Calculated properties

Q: What does PBEsol give for a neutral Cd antisite on the Eu site in Cd2 Eu1 Sb2 (P-3m1) (pure-element reservoirs, 30-atom supercell)?
A: The formation energy is 2.8 eV.

Task: estimate the LDA result for a neutral O vacancy defect (site 2 of 4) in Ge1 O4 Zn2 (R-3) (pure-element reservoirs, 42-atom supercell) (remark: doubtful: it includes the strain energy of another functional's geometry).
Answer: formation energy 4.4 eV

Task: estimate the HSE06 result for a neutral B vacancy defect in B1 Mg1 Pt1 Rh2 (P4/mmm) (pure-element reservoirs, 30-atom supercell) (remark: doubtful: it includes the strain energy of another functional's geometry).
Answer: formation energy 1.8 eV

Task: estimate the HSE06 result for a neutral Ge vacancy defect (next to 1 Ge and 3 Si) in Ge1 Si2 (Amm2) (Ge-rich environment, 36 atoms per supercell) (remark: doubtful: it includes the strain energy of another functional's geometry).
Answer: formation energy 4.3 eV

Q: What does OFR2 give for a neutral W vacancy defect (site 1 of 2) in C5 Si2 Ti1 W2 (P3m1) (pure-element reservoirs, 40-atom supercell) (remark: doubtful: it includes the strain energy of another functional's geometry)?
A: The formation energy is 2.1 eV.

Task: estimate the vdW-DF-cx result for neutral H in an interstitial position in ordered W0.75Mo0.25S0.75Te1.25 (P1) (pure-element reservoirs, 24-atom supercell) (remark: doubtful: it includes the strain energy of another functional's geometry).
Answer: formation energy 0.5 eV

Task: estimate the PBEsol result for a neutral Si vacancy defect in ordered SrMgSi0.5Ge0.5 (P4mm) (pure-element reservoirs, 24-atom supercell).
Answer: formation energy 2.2 eV

Q: What does MS1 give for a neutral Te interstitial in Zn4SeTe3 (P-43m) (32-atom cell, from the pure elements) (remark: doubtful: it includes the strain energy of another functional's geometry)?
A: The formation energy is 2.3 eV.

Task: estimate the PBEsol result for a neutral Si antisite on the C site (site 4 of 4) in C1 Ge1 Si1 (P1) (pure-element reservoirs, 48-atom supercell).
Answer: formation energy -0.7 eV

Q: What does r²SCAN give for a neutral Y vacancy defect (next to 1 C, 1 N and 4 O) in C1 N1 O2 Y4 (I4/mmm) (pure-element reservoirs, 32-atom supercell)?
A: The formation energy is 2.3 eV.

Task: estimate the PET-OMat-S (machine-learned potential) result for a neutral Pt interstitial in P1 Pt3 Se4 Y8 (R-3m) (pure-element reservoirs, 32-atom supercell).
Answer: formation energy 0.3 eV

Task: estimate the PBEsol result for a neutral Sc vacancy defect in Nb1 Sc1 Si1 (P4/nmm) (pure-element reservoirs, 24-atom supercell).
Answer: formation energy 3.7 eV